orthorhombic Sr<sub>2</sub>PdH<sub>4</sub> in Cmc2<sub>1</sub> / DFT (r2SCAN) / density ρ 4.33 g cm⁻³ / formation energy ΔE<sub>cp</sub> relative to the most competing phases 91 meV/atom / E<sub>coh</sub> 2.98 eV per atom
orthorhombic Pb<sub>2</sub>TiTcO<sub>6</sub> in Pnc2 / r²SCAN+U / average volume per atom 12.6 Å3/atom